Computed values

Calculations on Ti48Si12O40 in the amorphous state (formed by rapid cooling of the melt) with DFT-PBEsol (remark: a learned potential made the glass) yield a characteristic distance from Si to its nearest Si neighbour of 2.47 Å, a representative nearest-O distance for Si atoms of 3.05 Å, a representative nearest-Ti distance for Si atoms of 2.49 Å, a characteristic distance from O to its nearest O neighbour of 2.54 Å, a representative nearest-Ti distance for O atoms of 1.96 Å and a characteristic distance from Ti to its nearest Ti neighbour of 2.80 Å.